Within the study of a defect (r2SCAN, against HSE06's band edges), a S interstitial defect in tetragonal CuHg₂BSe₄ [I4̄, No. 82] is found to have a defect's formation energy in mid-gap, under the growth that favours it of 1.79 eV and an interstitial's formation energy in mid-gap, from its element of 1.20 eV.
Within the study of a defect (r2SCAN+rVV10, against HSE06's band edges), Sr on In's site in AgHg2InS4 [Cm] is found to have a defect's formation energy in mid-gap, under the growth that favours it of 1.06 eV.
A Ga interstitial defect in trigonal Sc₂In₄O₉ [P3̄c1, No. 165] was studied in the study of a defect (r2SCAN, against HSE06's band edges), where its defect's formation energy in mid-gap, under the growth that favours it equals -0.49 eV and its interstitial's formation energy in mid-gap, from its element equals -1.12 eV.
Within the study of a defect (r2SCAN, against HSE06's band edges), interstitial Zn in Sr2PtTiO6 [I4/m] is found to have a defect's formation energy in mid-gap, under the growth that favours it of 5.21 eV and an interstitial's formation energy in mid-gap, from its element of 2.46 eV.
Within the study of a defect (r2SCAN+rVV10, against HSE06's band edges), As substituting for S in orthorhombic GeS [Pnma, No. 62] is found to have a defect's formation energy in mid-gap, under the growth that favours it of 0.60 eV.
A Cl interstitial defect in tetragonal CuZn₂AlSe₄ [I4̄2m, No. 121] was studied in the study of a defect (r2SCAN, against HSE06's band edges), where its defect's formation energy in mid-gap, under the growth that favours it equals 3.09 eV and its interstitial's formation energy in mid-gap, from its element equals 1.56 eV.
Within the study of a defect (r2SCAN, against HSE06's band edges, with one trapped carrier's self-interaction removed), a Mg interstitial defect in rhombohedral Sr₃MoO₆ [R3̄, No. 148] is found to have a defect's formation energy in mid-gap, under the growth that favours it of -0.37 eV and an interstitial's formation energy in mid-gap, from its element of -3.41 eV.
Within the study of a defect (r2SCAN, against HSE06's band edges, with one trapped carrier's self-interaction removed), a Sn-on-Ge antisite in monoclinic SnGe₂O₆ [C2/c, No. 15] is found to have a defect's formation energy in mid-gap, under the growth that favours it of 1.10 eV.
Within the study of a defect (r2SCAN+rVV10, against HSE06's band edges), an Ag interstitial defect in tetragonal In₂SbAs [P4̄m2, No. 115] is found to have a defect's formation energy in mid-gap, under the growth that favours it of 0.78 eV and an interstitial's formation energy in mid-gap, from its element of 0.78 eV.
Within the study of a defect (r2SCAN+rVV10, against HSE06's band edges), a Pd interstitial defect in orthorhombic Si₂Se [Cmcm, No. 63] is found to have a defect's formation energy in mid-gap, under the growth that favours it of 1.52 eV and an interstitial's formation energy in mid-gap, from its element of 0.48 eV.
Within the study of a defect (r2SCAN+rVV10, against HSE06's band edges, with one trapped carrier's self-interaction removed), Cu substituting for Cd in tetragonal Cd₄BeTe₅ [I4̄, No. 82] is found to have a defect's formation energy in mid-gap, under the growth that favours it of 0.10 eV and a defect's formation energy in mid-gap on its cheapest site, under the growth that favours it of 0.10 eV.
A C interstitial defect in tetragonal PdSe [P4₂/mbc, No. 135] was studied in the study of a defect (r2SCAN, against HSE06's band edges), where its defect's formation energy in mid-gap, under the growth that favours it equals 3.39 eV and its interstitial's formation energy in mid-gap, from its element equals 3.39 eV.
Cr substituting for Ga in monoclinic GaNbO₄ [C2/m, No. 12] was studied in the study of a defect (r2SCAN, against HSE06's band edges), where its defect's formation energy in mid-gap, under the growth that favours it equals -0.05 eV.
Co on Si's site in Ba3SiS5 [Pnma] was studied in the study of a defect (r2SCAN+rVV10, against HSE06's band edges), where its defect's formation energy in mid-gap, under the growth that favours it equals -0.49 eV.
Within the study of a defect (r2SCAN, against HSE06's band edges, with one trapped carrier's self-interaction removed), interstitial H in Zn2TiO4 [Imma] is found to have a defect's formation energy in mid-gap, under the growth that favours it of 0.39 eV.
Sb substituting for Si in orthorhombic Zn₂SiO₄ [Pbca, No. 61] was studied in the study of a defect (r2SCAN, against HSE06's band edges), where its defect's formation energy in mid-gap, under the growth that favours it equals 1.06 eV.
N substituting for S in triclinic TlAgPbAs₂S₅ [P1̄, No. 2] was studied in the study of a defect (r2SCAN+rVV10, against HSE06's band edges), where its defect's formation energy in mid-gap, under the growth that favours it equals 2.61 eV.
Within the study of a defect (r2SCAN, against HSE06's band edges), Hf at a substitutional site in diamond-cubic Ge is found to have a defect's formation energy in mid-gap, under the growth that favours it of 3.49 eV.
Within the study of a defect (r2SCAN, against HSE06's band edges, with one trapped carrier's self-interaction removed), K substituting for Ba in orthorhombic Ba₅Si₂N₆ [P2₁2₁2₁, No. 19] is found to have a defect's formation energy in mid-gap, under the growth that favours it of 0.98 eV.
Within the study of a defect (r2SCAN, against HSE06's band edges), a Cl interstitial defect in cubic MgCd₃O₄ [P4̄3m, No. 215] is found to have a defect's formation energy in mid-gap, under the growth that favours it of 2.98 eV and an interstitial's formation energy in mid-gap, from its element of 1.61 eV.
Within the study of a defect (r2SCAN, against HSE06's band edges), Ti substituting for Si in 4H-SiC is found to have a defect's formation energy in mid-gap, under the growth that favours it of 2.33 eV and a defect's formation energy in mid-gap on its cheapest site, under the growth that favours it of 2.33 eV.
A Cu interstitial defect in monoclinic MgHg₂Te₃ [Cc, No. 9] was studied in the study of a defect (r2SCAN+rVV10, against HSE06's band edges), where its defect's formation energy in mid-gap, under the growth that favours it equals 0.63 eV and its interstitial's formation energy in mid-gap, from its element equals 0.63 eV.
Within the study of a defect (r2SCAN, against HSE06's band edges), a Zn-on-Ge antisite in tetragonal Zn₂SnGeAs₄ [I4̄, No. 82] is found to have a defect's formation energy in mid-gap, under the growth that favours it of 0.47 eV.
Within the study of a defect (r2SCAN, against HSE06's band edges), a Be interstitial defect in ν-DyBO₃ [P1̄, No. 2] is found to have a defect's formation energy in mid-gap, under the growth that favours it of 1.58 eV and an interstitial's formation energy in mid-gap, from its element of 0.28 eV.
Co substituting for In in triclinic Cu₂InAlSeS₃ [P1, No. 1] was studied in the study of a defect (r2SCAN, against HSE06's band edges), where its defect's formation energy in mid-gap, under the growth that favours it equals 0.17 eV and its defect's formation energy in mid-gap on its cheapest site, under the growth that favours it equals 0.17 eV.
Within the study of a defect (r2SCAN, against HSE06's band edges), C substituting for P in monoclinic BeSiAsP [Cc, No. 9] is found to have a defect's formation energy in mid-gap, under the growth that favours it of 1.50 eV.
Within the study of a defect (r2SCAN, against HSE06's band edges), Sc substituting for Ni in cubic Mg₆NiO₈ [Fm3̄m, No. 225] is found to have a defect's formation energy in mid-gap, under the growth that favours it of 2.54 eV and a defect's formation energy in mid-gap on its cheapest site, under the growth that favours it of 2.54 eV.
A C interstitial defect in cubic Sr₃CaO₄ [Pm3̄m, No. 221] was studied in the study of a defect (r2SCAN, against HSE06's band edges), where its defect's formation energy in mid-gap, under the growth that favours it equals 4.20 eV and its interstitial's formation energy in mid-gap, from its element equals 4.20 eV.
Within the study of a defect (r2SCAN, against HSE06's band edges), Ag substituting for Mg in monoclinic Sm₂MgPdO₆ [P2₁/c, No. 14] is found to have a defect's formation energy in mid-gap, under the growth that favours it of 1.92 eV.
Within the study of a defect (r2SCAN, against HSE06's band edges), interstitial Mg in beta-MgMoO4 [C2/m] is found to have a defect's formation energy in mid-gap, under the growth that favours it of 0.93 eV and an interstitial's formation energy in mid-gap, from its element of -2.59 eV.
Ge on Se's site in cinnabar-type HgSe [P3221] was studied in the study of a defect (r2SCAN+rVV10, against HSE06's band edges), where its defect's formation energy in mid-gap, under the growth that favours it equals 1.57 eV.
Pd substituting for As in monoclinic As₂Se₃ was studied in the study of a defect (r2SCAN+rVV10, against HSE06's band edges), where its defect's formation energy in mid-gap, under the growth that favours it equals 1.51 eV.